With PET-OMAD-S+D3(BJ) (machine-learned potential), we obtain for monoclinic Ge<sub>3</sub>Si<sub>3</sub>N<sub>8</sub> (space group Cc, monoclinic) (+3% biaxial strain in the (010) plane, other dimensions held) a total energy per atom referenced to zero strain of 28.87 meV atom⁻¹ and an average of the two in-plane principal stresses (tension taken as positive) of 12.91 GPa.